MoSeTe (P63mc, hexagonal) by DFT-LDA => cell volume per atom 21 Å³/atom